First-principles data

formula  space group  system  theory  density of states within about 0.2 eV of the Fermi energy [states/eV per atom]
ScPd2Ga4  R-3m  -1% uniaxial strain along [11-20]  vdW-DF-C09  0.365